{"compound": "HfZrI3BrCl2", "space_group": "P1", "method": "r2SCAN+D3(BJ)", "atomic volume [Å³ per atom]": 34.2}
{"compound": "orthorhombic Al3PtTi2", "space_group": "Cmmm, No. 65", "method": "PET-OMAD-S (machine-learned potential)", "atomic volume [Å³ per atom]": 15.1}